crystal	case	functional	remark	result
clean Ru(0001)	band of the skeletal bend at N bonded to two C and two Ru (mixed with the rock of CH3 bonded to N; symmetric Ru-N stretch of N bonded to two C and two Ru; the higher in wavenumber of 2 such; one mode per cell) at the reacting site after the step SiMe3* → SiMe2* + Me* (earlier: SiMe3(NMe2) dissociates at its bond to NMe2), in-plane cell area of 1.0 nm²	PBEsol	such values missed their lab check in r2SCAN+rVV10; the product may have lower forms	ν̃_harm 504 1/cm
α-cristobalite SiO2(101) with a single-silanol density of 4.9 nm⁻²	band of the bend of CH bonded to two C and Ru (the 8th highest in wavenumber of 8 such; 2 modes per cell) at the reacting site after the step Ru(chd)(CO)3 → Ru(chd)(CO)2* + CO (chd = 1,3-cyclohexadiene), in-plane cell area of 1.6 nm²	PBEsol	such values missed their lab check in r2SCAN+rVV10; the product may have lower forms	intensity-weighted average harmonic wavenumber 821 1/cm
a-InGaZnO4 with 6.9 surface OH sites per nm²	band of the O-H stretch of hydrogen-bonded OH bonded to Ga and In (the higher in wavenumber of 2 such; one mode per cell) at the reacting site after the step O-H* + O-WF5* → (O)2WF4* + HF (earlier: WF6 binds at O-H and loses F as HF), in-plane cell area of 1.2 nm²	r2SCAN+rVV10	such values missed their lab check in r2SCAN+rVV10; one small patch, and a learned potential made the glass; the product may have lower forms	ν̃_harm 3576 1/cm; ω_harm (D in place of H) 2605 1/cm
β-Si3N4(0001) functionalized with NH2 at 6.0/nm² and NH at 6.0/nm²	band of the twist of NH2 bonded to Hf and Si (mixed with the wag of NH2 bonded to Hf and Si; the higher in wavenumber of 2 such; one mode per cell) at the reacting site after the step N-HfCl2(NH2)* + NH3 → N-HfCl(NH2)2* + HCl (earlier: HfCl4 binds at N-H and loses Cl as HCl, then NH3 replaces the grafted group's Cl with NH2, releasing HCl), in-plane cell area of 1.5 nm²	r2SCAN+rVV10	such values missed their lab check in r2SCAN+rVV10; the product may have lower forms	ν̃_harm 1066 1/cm
Ge	(N_Ge–C_Ge) defect complex, at the measured lattice, charge -3, C1 symmetry, local vibrational mode: the 3rd highest of 5, mainly a stretch of Ge-N	RPBE	-	harmonic mode frequency ω (64-site supercell, Brillouin zone sampled at one point) 486 1/cm
MgO	O_i, charge 0, D3d symmetry, local vibrational mode: the only one, mainly a stretch of O-O	r²SCAN	its lab check passed, but had no case like this	ν_harm 1107 1/cm; harmonic frequency ω with the defect oxygen atom labeled as ¹⁸O instead of ¹⁶O 1076 1/cm; ω_harm (¹⁶O → ¹⁸O at an O 1.42 Å from the defect O) 1076 1/cm
Si(100)-(2×1), with one H on each dimer atom	band of the bend of CH bonded to two C and Ru (mixed with the C-C stretch of CH bonded to two C and Ru; the 3rd highest in wavenumber of 5 such; 3 modes per cell) at the reacting site after the step Si-H* + Ru(EtCp)(dmpd) → Si-Ru(EtCp)* + Hdmpd (dmpd = 2,4-dimethylpentadienyl), 1.2 nm² cell	r2SCAN+rVV10	the product may have lower forms	intensity-weighted average harmonic wavenumber 1039 1/cm; ω_harm (D in place of H) 844 1/cm
hydroxylated m-HfO2(-111) (2.3 terminal OH and 2.3 μ-OH per nm²)	band of the C-H stretch of CH2 bonded to C and Ga (the lower in wavenumber of 2 such; one mode per cell) at the reacting site after the step O-H* + GaEt3 → O-GaEt2* + C2H6, in-plane cell area of 1.3 nm²	PBEsol	such values missed their lab check in r2SCAN+rVV10; the product may have lower forms	ν̃_harm 2876 1/cm
bare GaN(10-10)	band of the antisymmetric Ga-N stretch of N bonded to three Ga and Si (mixed with the Ga-N stretch of N bonded to two C and Ga; the lower in wavenumber of 2 such; one mode per cell) at the reacting site after the step SiMe3(NMe2) → SiMe3* + NMe2*, in-plane cell area of 1.0 nm²	PBEsol	the product may have lower forms	ν̃_harm 523 1/cm
saturated AlN(10-10) with one Al–NH2 bond per topmost Al and one N–H bond per topmost N	band of the bend of NH bonded to three Al (the 2nd highest in wavenumber of 3 such; one mode per cell) at the reacting site after the step N-H* + N-Hf(NH2)3* → (N)2Hf(NH2)2* + NH3 (earlier: HfCl4 binds at N-H and loses Cl as HCl, then NH3 replaces the grafted group's Cl with NH2, releasing HCl (three times)), in-plane cell area of 0.9 nm²	r2SCAN+rVV10	the product may have lower forms	ν̃_harm 998 1/cm; ω_harm (D in place of H) 799 1/cm